First-principles data

- polar orthorhombic HfO2 (#29), complex formed by C substituting for O and interstitial H, charge 0, spin 1/2, on the O site with 3 Hf at a mean 2.10 Å, about C1 symmetry, nucleus: O with 3 Hf at 2.03 to 2.18 Å, 2.78 Å from the atom with the most spin: hybrid DFT (HSE06) (remark: this charge is never the stable one; the electron may be partly the host's own) net p spin on the atom (in its PAW sphere) 0.029 electrons
- wurtzite AlN (#186), complex formed by Ca substituting for Al and Ca substituting for Al, charge -1, spin 1/2, about Cs symmetry, nucleus: N with 2 Al at 1.84 Å and 2 Ca at 2.21 to 2.27 Å, with the most spin: hybrid DFT (HSE06) net p spin on the atom (in its PAW sphere) 0.502 electrons
- ordered Hf0.5Zr0.5O2 (#7), complex formed by C substituting for O and Sr substituting for Hf, polar orthorhombic phase, Hf and Zr in alternate (001) planes, charge -1, spin 1/2, on the O site with 2 Hf and 1 Zr at a mean 2.11 Å, about C1 symmetry, nucleus: O with 2 Zr at 2.05 to 2.18 Å and 1 Hf at 2.12 Å, 2.83 Å from the atom with the most spin: hybrid DFT (HSE06) net p spin on the atom (in its PAW sphere) 0.017 electrons
- alpha-Al2O3, complex formed by C substituting for Al and C substituting for Al, charge +3, spin 1/2, about C1 symmetry, nucleus: O with 3 Al at 1.89 to 1.99 Å, with the most spin: hybrid DFT (HSE06) net p spin on the atom (in its PAW sphere) 0.641 electrons
- m-ZrO2, complex formed by C substituting for O and Hf substituting for Zr, charge +3, spin 1/2, on the O site with 3 Zr at a mean 2.09 Å, about C1 symmetry, nucleus: O with 3 Zr at 2.14 to 2.20 Å and 1 Hf at 2.30 Å, 2.54 Å from the atom with the most spin: hybrid DFT (HSE06) net p spin on the atom (in its PAW sphere) 0.013 electrons